tetragonal RhPtAg in P4/nmm; PET-OMAD-S (machine-learned potential); formation enthalpy 0.00 eV/atom
triclinic CsSnGaF6 in P1, neutral interstitial F, 27-site supercell; r2SCAN; total spin moment m_s of the cell 1 μ_B
tetragonal La2Pd2Sn in P4/mbm, (100) slab, film thickness 3.9 Å; HSE06 (remark: doubtful: it includes the strain energy of another functional's geometry); surface energy γ 1.13 J m-2
orthorhombic Sc2InF7 in Cmmm, Sc-site Zr, site fraction 1/8; r2SCAN; a-axis lattice constant 6.568 angstrom; lattice parameter b 10.82 angstrom; c-axis lattice parameter 4.090 angstrom; mean dopant-site bond length (CN = 7) 2.130 angstrom; per-atom volume change ΔV/V_0 1.625 %
orthorhombic Al3PAs2 in Cmc2_1, (110) slab, film thickness 11.9 Å; HSE06; VBM depth below vacuum 6.00 eV
trigonal MgYAl in P31m, Al-site Ge (next to 3 Mg and 6 Y), site fraction 1/9; SCAN+rVV10 (remark: doubtful: it includes the strain energy of another functional's geometry); substitution energy -1.05 eV
hexagonal NbMo3S4Se4 in P-6m2, Se-site Cl (next to 3 Nb), site fraction 1/16; optB88-vdW; density of states within about 0.4 eV of the Fermi energy 0.181 states/eV per atom
YAgS2 in P-421m; BEEF-vdW; second-order elastic constant C33 91.69 GPa; second-order elastic constant C44 30.07 GPa; ν_VRH 0.296; v_L (polycrystal) 4.585 km s⁻¹; v_t (polycrystal) 2.466 km s⁻¹; θ_D^el 290.8 K
monoclinic CaGa4O7 in C2/c, Ga-site vanadium (site 2 of 2), site fraction 1/8; PBEsol+SOC; total spin moment m_s of the cell 1.945 μ_B; largest local spin magnetic moment μ_spin 1.699 μ_B; largest single-atom μ_orb (magnitude) 0.051 μ_B
Ga3Al5As8 in Pmm2; DSH; calculated largest energy gap near the Fermi level 2.144 eV; calculated HOMO-LUMO gap 2.144 eV
rhombohedral LiScC2O6 in R-3, C-site Ge, site fraction 1/8; PBEsol (remark: doubtful: two programs disagree under PBEsol); substitution energy 1.08 eV
IrO3 in R-3c; MS-PBEl; density of states within about 0.2 eV of the Fermi energy 0.446 states/eV per atom
monoclinic Ba2SiS4 (barium thiosilicate) in P2_1/m; WC; calculated largest energy gap near the Fermi level 3.032 eV; calculated HOMO-LUMO gap 3.032 eV
trigonal GaB2P2Sb in P3m1, (11-20) slab, film thickness 7.2 Å; LDA; calculated minimum direct energy gap 0.569 eV
WCr2, (001)-oriented slab, thickness: approx. 13 Å; r2SCAN (remark: doubtful); magnetization M 0.50 μB/atom
Li2PbO3, (010) film, about 14 Å thick; vdW-DF-cx; VBM depth below vacuum 5.29 eV